According to r2SCAN+U, triclinic BaFeS2O8 [P-1, #2] has a shear modulus of 29 GPa and a Young's modulus of 71 GPa. At the r²SCAN level, tetragonal Nb2Ta3S2 [I4/mmm, #139] shows a shear modulus of 55 GPa and a Young's modulus of 137 GPa. According to r²SCAN, Sb2O5 [Pnma] has a shear modulus of 80 GPa and a Young's modulus of 203 GPa. According to r²SCAN, ScRh3Ge2 [Imma] has a shear modulus of 72 GPa and a Young's modulus of 185 GPa.